DFT results

With HSE06, we obtain for the (10-11) facet of hexagonal potassium phosphide (K3P) [P63/mmc, no. 194] (top layer K, then 2 K, from the bulk band edges) an IP of 2.09 eV.